ZnAgAu6Ba2 (010) [C2/m, monoclinic], slab thickness = 13.8 Å | PBEsol | average nearest-neighbor distance 2.680 Å | film thickness (nucleus to nucleus) 12.71 Å | closest atom–atom distance 2.478 Å
Cu2Mg2Ca3As4 [P-3m1, trigonal], substitutional Bi on the Ca site (Bi_Ca) (9-fold site), on 1 of 9 sublattice sites | r2SCAN | lattice constant a 4.225 Å | length of lattice vector c 15.29 Å | mean dopant-site bond length (CN = 9) 3.099 Å | relative variation of the volume per atom 0.988 %
Hf4C2SiGe (11-20) [P-6m2, hexagonal], slab thickness = 8.1 Å | r²SCAN+D3(BJ) | electronic density of states near the Fermi level (within about 0.2 eV) 0.460 states/eV per atom
LaO3 [Cmcm], (001) surface, 8.3 Å film | HSE06 | valence band maximum below the vacuum level 5.26 eV
PbLi2GeCl6 [R3, rhombohedral], substitutional Sb on the Ge site (Sb_Ge), on 1 of 4 sublattice sites | TASK | net magnetic moment of the simulation cell (spin only) 0.992 μB | maximum local spin moment 0.420 μB
Ca2FeN2 [C2/m], S substituting for N (next to 2 Fe), 1 in 12 | MACE-MPA-0 (machine-learned potential) (remark: not the ground state) | substitution energy E_sub -0.31 eV
PdPtSi2 (010) [P21/m, monoclinic], slab thickness = 5.3 Å | r2SCAN | E_vac − EF 4.77 eV
Pt3Si [Pnma], (100) surface, 13.8 Å film | optB88-vdW | electronic density of states near the Fermi level (within about 0.2 eV) 0.433 states/eV per atom
CoRaO6At [P312, trigonal] | r²SCAN+rVV10 | average volume per atom 15.5 Å³/atom
CuNiMg4 (101) [P4/mcc, tetragonal], slab thickness = 4.0 Å | PBEsol | surface energy γ 1.07 J/m2
Sn2NiCu2Au [C2/m, monoclinic] | SevenNet-l3i5 (machine-learned potential) | lowest q = 0 optical phonon frequency ν_opt (minus sign if imaginary) 21.09 cm^-1
Rh3Cr [Pm-3m, cubic] | PBEsol+SOC | net magnetization 0.29 μB/atom